Calculated properties

[G₀W₀@HSE06 with spin-orbit coupling] MgHfPt₂Sb₂ (I-42d, No. 122), start: HSE06: G0W0 class margin = 0.12 eV, signed inversion gap at the G0W0 level (negative when bands are inverted) = 0.12 eV